monoclinic (P21/c) Hf0.5Zr0.5O2 with Sn on 6.25% of the cation sites (clamped to the polar phase's (001) plane at 0% biaxial strain, in its own lowest orientation, one quasi-random Hf15Zr15Sn2O64 cell) was studied in r2SCAN+rVV10, where its average AIM (Bader) charge of Sn equals 2.61 e, its average AIM (Bader) charge of Hf equals 2.72 e, its average AIM (Bader) charge of Zr equals 2.68 e and its average AIM (Bader) charge of O equals -1.35 e. Within r2SCAN+rVV10, tin-doped HfO2, monoclinic P21/c polymorph, 6.25% cation-site doping (on a (001) polar-phase template at +2% epitaxial strain, in its own energetically favored orientation, one Hf30Sn2O64 quasirandom configuration) is found to have an average AIM (Bader) charge of Sn of 2.61 e, an average AIM (Bader) charge of Hf of 2.72 e and an average AIM (Bader) charge of O of -1.36 e. Within r2SCAN+rVV10, Sn-substituted Pca2₁ ZrO2, 12.5% of cation sites (fully relaxed, single Zr28Sn4O64 SQS) is found to have an average AIM (Bader) charge of Sn of 2.59 e, an average AIM (Bader) charge of Zr of 2.69 e and an average AIM (Bader) charge of O of -1.34 e. Within r2SCAN+rVV10, Sn-substituted Pca2₁ Hf0.5Zr0.5O2, 18.8% of cation sites (fully relaxed, single Hf13Zr13Sn6O64 SQS) is found to have an average AIM (Bader) charge of Sn of 2.60 e, an average AIM (Bader) charge of Hf of 2.73 e, an average AIM (Bader) charge of Zr of 2.69 e and an average AIM (Bader) charge of O of -1.35 e.